{"formula": "amorphous InGaZnO4 of low density (4.75 g/cm³)", "case": "O atom (neighbours Ga at 1.86 Å (which has 4 O), In at 2.04 Å (5 O), In at 2.12 Å (4 O); 2.6 Å from the defect) at an O vacancy holding one H (charge 0; as H on metal; the missing O was bonded to 2 In and 1 Ga; nearest metals Ga at 1.7 Å, In at 2.7 Å, Zn at 3.3 Å, Ga at 3.3 Å and In at 3.4 Å)", "xc": "r²SCAN", "remark": "not checked against measurements; a learned potential made the glass", "isotropic ¹⁷O hyperfine coupling [MHz]": -51.3, "principal ¹⁷O hyperfine value (smallest in size) [MHz]": -41.2, "principal ¹⁷O hyperfine value (middle in size) [MHz]": -41.5, "principal ¹⁷O hyperfine value (largest in size) [MHz]": -71.4}